Simulation summary

tetragonal In2GeSe (211) (space group No. 122) by r2SCAN+rVV10 → surface energy 0.65 J/m2
RuRh (space group P-6m2), (10-12) surface by DFT (r2SCAN) → surface energy 2.93 J/m2
rhombohedral Fe3CoGa (0001) (space group No. 166) by DFT (r2SCAN) → surface energy 2.33 J/m2
orthorhombic Ba2Rh3Sn5 (010) (space group No. 72) by DFT (r2SCAN) → surface energy 0.63 J/m2
A15 Mo3Ge (100) (space group No. 223) by DFT (r2SCAN) → surface energy 2.48 J/m2
monoclinic Sc2CoGe2 (001) (space group No. 12) by DFT (r2SCAN) → surface energy 1.38 J/m2
cubic Sc4IrGa12 (110) (space group No. 229) by DFT (r2SCAN) → surface energy 1.27 J/m2
rhombohedral NaInS2 (10-14) (space group No. 166) by DFT (r2SCAN) → surface energy 0.34 J/m2
RbAlP (space group P-3m1), (10-11) surface by DFT (r2SCAN) → surface energy 0.15 J/m2
hexagonal LaCo4B (11-22) (space group No. 191) by DFT (r2SCAN) → surface energy 1.66 J/m2
tetragonal CoF2 (101) (space group No. 136) by DFT (r2SCAN) → surface energy 0.70 J/m2
Fe10AlB3 (space group Fm-3m), (311) surface by DFT (r2SCAN) → surface energy 2.51 J/m2
MgFeGaO4 (space group Imma), (110) surface by r2SCAN+U (remark: may be polar) → surface energy 1.51 J/m2
V2PdN (space group P63/mmc), (10-12) surface by DFT (r2SCAN) → surface energy 2.17 J/m2
hollandite-type MnO2 (130) by r2SCAN+U → surface energy 1.12 J/m2
tetragonal Ca5Si3 (102) (space group No. 140) by DFT (r2SCAN) → surface energy 0.82 J/m2